DFT results

Cu (copper) (#225), cleavage through a sheet of Ga on Cu sites in the (100) plane, 3.92 Ga atoms/nm² (1 per 4 primitive surface cells), charge-neutral supercell, cleaved between atomic layers 1.79 Å apart / DFT-r2SCAN / unrelaxed separation energy at an opening displacement of 0.25 Å 0.252 J/m² / unrelaxed separation energy at an opening displacement of 0.45 Å 0.643 J/m² / unrelaxed separation energy at an opening displacement of 0.55 Å 0.860 J/m² / unrelaxed separation energy at an opening displacement of 0.65 Å 1.078 J/m² / unrelaxed separation energy at an opening displacement of 0.9 Å 1.589 J/m² / unrelaxed separation energy at an opening displacement of 1.4 Å 2.344 J/m²
CoSi2 (Fm-3m), cleavage on the (211) plane, fluorite-type structure, cut between atomic planes 1.08 Å apart, with Co and Si outermost on both sides / DFT-r2SCAN / unrelaxed separation energy at an opening displacement of 1.05 Å 2.697 J/m² / unrelaxed separation energy at an opening displacement of 1.4 Å 3.368 J/m² / unrelaxed separation energy at an opening displacement of 1.9 Å 3.923 J/m² / unrelaxed separation energy at an opening displacement of 2.6 Å 4.234 J/m² / unrelaxed separation energy at an opening displacement of 3.6 Å 4.383 J/m² / rigid separation energy in the large-separation limit 4.441 J/m²